Calculations on orthorhombic Bi₂₄O₃₃(PO₄)₂ (P222, #16) with HSE yield a computed Eg of 2.83 eV. With r²SCAN, we obtain for orthorhombic Ho₂Ni₂Cd₃(061) (Cmmm, #65) (no spin) a surface energy of 1.08 J m-2. Calculations on rhombohedral SrBiMnFeO₆ (R3, #146) with PBEsol+U, on the structure from r2SCAN+U yield a high-frequency dielectric constant of 9.52. Calculations on Cr8O21 (P-1) with r²SCAN (remark: without LO-TO splitting) yield a highest phonon wavenumber at q = 0 (without LO–TO splitting) of 1087 cm-1. Calculations on In3PTe2Se (Pmn21) with r2SCAN+rVV10 yield an E_f of -0.44 eV atom⁻¹. With r2SCAN+rVV10, we obtain for monoclinic TiTa₂Se₄ (C2/m, #12) a cell volume per atom of 19.7 Å³/atom. With r2SCAN+rVV10, we obtain for orthorhombic BiInO₄ (Cmmm, #65) an energy width of the hyperbolic regime of 0.00 eV, a C*ab of 1, a L* value of 50, a CIELAB red–green component of 1, a color coordinate b* of 0.0 and a solar-weighted absorptance of a planar surface of 81 %. Calculations on monoclinic Ca₄YO(BO₃)₃(20-1) (Cm, #8) with r²SCAN yield a surface energy of 0.79 J m-2. With r2SCAN+rVV10, for the best-conducting or the mean polarisation, we obtain for Pt2SnBi3 (P21) (remark: above a zero of ε1 at 0.86 eV that is too damped to count) a lowest plasmon energy ħω_p (highest-conductivity or averaged polarization) of 14.41 eV. Calculations on monoclinic Sr₂Cu(OH)₆ (P2₁/c, #14) with PBEsol, on the structure from r2SCAN+U yield an electronic part of the relative permittivity from the PBEsol functional of 3.51. Calculations on orthorhombic Nd₂Cu₂Cd (Cmmm, #65) with r²SCAN yield an intermediate principal plasma energy normalized to the largest of 0.91, a solar-weighted absorptance of a planar surface of 37 %, a daylight transmittance at a film thickness of 10 nm of 37 %, a localised surface plasmon Q factor (−ε1/ε2) for 633 nm light of 0.52, a R at 633 nm of 60 % and a reflectance difference between polarizations at 633 nm of 4 points. Calculations on Y2TiAl3 (R-3m) with GGA-PBEsol yield a shear modulus μ of 61 GPa and a Young modulus of 146 GPa.